compound  symmetry  system  functional  remark  result
KI  Pm-3m  -  rSCAN  -  hole mass (harmonic mean over directions) 0.836 m_e
RbBiO2  R-3m, no. 166  -  r²SCAN+SOC  -  hole mass (harmonic mean over directions) 1.750 m_e
ordered Mg0.5Zn0.5Sn0.5Ge0.5O3  R3, no. 146  at 2 GPa  GGA-PBEsol  -  hole mass (harmonic mean over directions) 2.215 m_e
RbMgHBr2  Pmmm  -  GGA-PBEsol  doubtful  hole mass (harmonic mean over directions) 1.469 m_e
SnWO5  I4mm  at 12 GPa  DFT-LDA  doubtful  hole mass (harmonic mean over directions) 1.453 m_e
Zr3GeO8  Pmmm, no. 47  +3% uniaxial strain along [010]  GGA-PBE  -  hole mass (harmonic mean over directions) 2.257 m_e; energy relative to the unstrained cell 10.10 meV/atom; uniaxial stress, positive in tension 8.852 GPa
CdZn6O7  Imm2, no. 44  +0.8% biaxial strain in the (010) plane  DFT-LDA  -  hole mass (harmonic mean over directions) 0.207 m_e
ordered Cd0.75Zn0.25Se0.5Te0.5  P3m1, no. 156  -  GGA-PBE  doubtful: the gap is so narrow that the bands may be inverted  hole mass (harmonic mean over directions) 0.158 m_e